First-principles data

Formula, Symmetry, System, Method, Result, experiment
Mg(OH)F, Pnma, -, r2SCAN meta-GGA, density 2.79 g/cm³; energy above competing phases -5 meV/atom; cohesive energy 4.56 eV/atom, "Mg(OH)F (phase not stated): density = 2.743 g/cm³ (X-ray density, X-ray cell volume)"
Ruddlesden-Popper Sr3Cr2O7, I4/mmm, -, r2SCAN+U, density 5.41 g/cm³; energy above competing phases 14 meV/atom, -
Sc6Ni2Ru, Immm, -, r2SCAN meta-GGA, density 4.77 g/cm³; energy above competing phases 20 meV/atom; cohesive energy 4.79 eV/atom; states at Fermi level 0.78 per eV per atom, -
LiVHP3O10, No. 29, -, r2SCAN+U+rVV10, density 2.55 g/cm³; energy above competing phases 56 meV/atom, -
Li3PaSe4, P2/c, -, r2SCAN meta-GGA, density 5.30 g/cm³; energy above competing phases -46 meV/atom; cohesive energy 4.17 eV/atom, -
Rh7Pt, No. 225, -, r2SCAN meta-GGA, density 13.66 g/cm³; energy above competing phases 7 meV/atom; cohesive energy 5.48 eV/atom; states at Fermi level 1.31 per eV per atom, -
enargite-type copper thiophosphate, -, -, r2SCAN meta-GGA, density 4.24 g/cm³; energy above competing phases -63 meV/atom; cohesive energy 3.72 eV/atom, -
CsLiCl2, C2/c, -, r2SCAN meta-GGA, density 2.92 g/cm³; energy above competing phases -4 meV/atom; cohesive energy 3.39 eV/atom, -
K2GeTe4, No. 14, -, r2SCAN+rVV10, density 4.28 g/cm³; energy above competing phases 5 meV/atom; cohesive energy 2.93 eV/atom, K2GeTe4 (monoclinic): density = 4.23 g/cm³ (directly measured)
La3Ni2Ge2, Pbcm, no spin, r2SCAN meta-GGA, density 7.34 g/cm³; cohesive energy 4.79 eV/atom; states at Fermi level 0.78 per eV per atom, -
B1 lanthanum bismuthide, -, -, r2SCAN meta-GGA, density 7.80 g/cm³; energy above competing phases -276 meV/atom; states at Fermi level 0.07 per eV per atom, -
RuNbO4, No. 109, -, r2SCAN meta-GGA, density 6.39 g/cm³; energy above competing phases 18 meV/atom; cohesive energy 6.13 eV/atom; states at Fermi level 0.11 per eV per atom, -
low-temperature monoclinic barium bismuthate, No. 14, -, r2SCAN meta-GGA, density 7.90 g/cm³; cohesive energy 4.56 eV/atom, BaBiO3 (orthorhombic): density = 7.88 g/cm³
Mn3Ga2Al, No. 65, -, r2SCAN meta-GGA, density 6.54 g/cm³; energy above competing phases 0 meV/atom; cohesive energy 3.43 eV/atom; states at Fermi level 0.34 per eV per atom, -
ordered Cd0.5Zn0.5Se0.5S0.5, No. 160, -, r2SCAN+rVV10, density 5.06 g/cm³; energy above competing phases 38 meV/atom; cohesive energy 3.01 eV/atom, -
KBaP, No. 216, -, r2SCAN meta-GGA, density 3.09 g/cm³; energy above competing phases 15 meV/atom; cohesive energy 2.97 eV/atom, -
Na2Ni3O5, No. 2, -, r2SCAN+U, density 5.24 g/cm³; energy above competing phases 11 meV/atom, -
NaBaBO3, No. 12, -, r2SCAN+rVV10, density 4.57 g/cm³; energy above competing phases -38 meV/atom; cohesive energy 5.82 eV/atom, -
gunningite (ZnSO4·H2O), -, -, r2SCAN+rVV10, density 3.44 g/cm³; energy above competing phases -25 meV/atom; cohesive energy 4.10 eV/atom, density = 3.28 g/cm³ (288 K)
RhGe, Pnma, -, GGA-PBEsol, density 9.83 g/cm³; energy above competing phases -61 meV/atom; states at Fermi level 0.51 per eV per atom, density = 9.7 g/cm³ (calculated from X-ray cell)
YTaGe, No. 129, -, r2SCAN meta-GGA, density 8.98 g/cm³; energy above competing phases 5 meV/atom; states at Fermi level 0.31 per eV per atom, -
BaPtI6, No. 148, -, r2SCAN meta-GGA, density 5.45 g/cm³; energy above competing phases 98 meV/atom; cohesive energy 2.72 eV/atom, -
Ti3Ir3Al2, No. 123, -, GGA-PBEsol, density 10.98 g/cm³; energy above competing phases 93 meV/atom; states at Fermi level 0.61 per eV per atom, -
YRu2B2, No. 70, -, r2SCAN meta-GGA, density 7.28 g/cm³; energy above competing phases -47 meV/atom; cohesive energy 6.43 eV/atom; states at Fermi level 0.26 per eV per atom, -